Calculated properties

LAK on r2SCAN geometries predicts that a Ga atom (bonded to 4 O; 3.45 Å from the defect) at an O vacancy holding one H (charge +1; as H on metal; the missing O was bonded to 1 Ga and 2 Zn; nearest metals Ga at 1.7 Å, Zn at 1.8 Å, Zn at 2.4 Å, Zn at 3.3 Å and Zn at 3.4 Å) in amorphous InGaZnO4 of low density (5.53 g/cm³) (remark: such values missed their lab check; a learned potential made the glass) has a C_Q (e²qQ/h) of ⁷¹Ga of 19.3 MHz.